an Al vacancy near the SiO2/Al0.25Ga0.75N interface, polar faces of Al0.25Ga0.75N (5.8 Å into the Al0.25Ga0.75N from interface 1, the metal face, (0001), of Al0.25Ga0.75N against SiO2, site bonded to 4 N) was studied in HISS (remark: one site in one model; not converged with the cell's size; the same calculation in HSE06 missed its lab check), where its -1/-2 trap level above the Al0.25Ga0.75N valence band edge equals 2.32 eV.